Calculations on BeHg3S4 (I-42m) with HSE06 hybrid DFT (remark: doubtful: it includes the strain energy of another functional's geometry) yield a formation enthalpy of -0.42 eV atom⁻¹.
Calculations on cubic ReCo2Ge (Fm-3m) with DFT (PBEsol) yield a formation enthalpy of 0.23 eV atom⁻¹.
With HSE06 hybrid DFT, we obtain for orthorhombic Hf2FePb (Cmcm) (remark: doubtful: it includes the strain energy of another functional's geometry) a formation enthalpy of 0.03 eV atom⁻¹.
Calculations on rhombohedral Hg2Cd3Te5 (R3m) with PET-OMAD-S (machine-learned potential) yield a formation enthalpy of -0.28 eV atom⁻¹.